Al₂GaInO₆ in Cm, monoclinic ([100] axis strained uniaxially by +1%) was studied in RPBE, where its calculated smallest direct gap equals 2.276 eV.
Within r2SCAN+rVV10, monoclinic In<sub>2</sub>SeS in C2/m (remark: doubtful: it includes the strain energy of another functional's geometry) is found to have an energy relative to the Pm order of 2.484 meV/atom.
Within DFT-PBE, monoclinic Mg<sub>4</sub>Cr<sub>3</sub>B<sub>5</sub> in C2/m is found to have a lattice constant a of 10.05 Å, a lattice constant b of 4.148 Å, a lattice constant c of 9.303 Å and a β of the conventional cell of 118.7 °.
orthorhombic TaTiN<sub>2</sub> in Imm2 (+1% biaxial strain in the (010) plane) was studied in DFT-PBEsol, where its volume equals 10.3 Å³/atom.
trigonal Pb<sub>2</sub>GeSe<sub>3</sub> in P3m1 (P3m1 order with 17% unlike pairs) was studied in PET-MAD-S 1.6 (machine-learned potential), where its formation energy equals -0.48 eV/atom.
Within DFT-PBEsol, tetragonal Li<sub>2</sub>Mg<sub>3</sub>As<sub>2</sub>Te in P4/mmm (on the lattice of Li2Mg3As2Se) is found to have a density of states within about 0.2 eV of the Fermi level of 0.263 states/eV per atom.
W2RuFe3 in Ama2 (+1% biaxial strain in the (010) plane) was studied in PW91 (remark: doubtful), where its net magnetic moment equals 0.35 μB/atom.
Within r2SCAN+rVV10, Hf2TaC3 in C2/m (remark: doubtful: it includes the strain energy of another functional's geometry) is found to have an energy relative to the C2/m order with 50% unlike pairs of -1.867 meV/atom.